With r²SCAN, we obtain for Pt3Al [I4/mcm] a density of states within about 0.4 eV of the Fermi level of 0.481 states/eV per atom.
Calculations on the neutral K vacancy (site 2 of 2) in trigonal Ta2ZrK3O9 [P-3m1] (45-atom cell) with SOGGA11 yield a density of states within about 0.4 eV of the Fermi level of 0.485 states/eV per atom.